Computed values

Formula & Space group & System & Theory & Dissolution energy of rhodium [eV] & Solution energy of Rh referenced to its chemical potential at saturation [eV] & Lattice volume change per dissolved rhodium atom [Å^3] \\
\hline
Ti4C3 & C2/m & Rh in dilute solid solution & r2SCAN & 1.46 & 2.84 & 14.8 \\